First-principles data

AsGe₂PRu₄Sr₂ in Amm2, No. 38, biaxially strained by +1% in the (100) plane by DFT (r2SCAN) => lattice constant a 5.937 Å, lattice constant b 6.017 Å, lattice constant c 10.73 Å, density 7.195 g/cm³, mean distance to the nearest neighbour 2.544 Å, shortest distance from Ge to its first shell of neighbours 2.429 Å